Simulation summary

Compound	Symmetry	Theory	Result
Y4Ir3Ga16	P4/mmm, #123	r2SCAN	unscreened Drude plasma energy 2.87 eV; minimum Drude plasma frequency over polarization directions 1.94 eV; lowest plasmon energy 14.87 eV; absorptance averaged over the solar spectrum in the opaque limit 44 %; visible light transmittance of a 10 nm film 17 %; spectral width of the indefinite-permittivity range 0.00 eV
SrBiCuS3	Cmcm, #63	r2SCAN	pressure coefficient of the band gap dE_g/dP 70.5 meV/GPa; calculated volumetric deformation potential of the energy gap -3.88 eV; calculated change in the smallest direct energy gap per unit volumetric strain -3.79 eV; bulk modulus B 55.0 GPa
LiSrCuF6	P312	r2SCAN	m_n* parallel to the (001) plane 9.3 mₑ; m_e* along c 12 mₑ
Y3MgIr2PtZn2	Amm2	r2SCAN	C_abs/V of a small sphere in water (400–700 nm) 16 μm²/μm³; C_abs/V of a small sphere in water (700–1350 nm) 4.3 μm²/μm³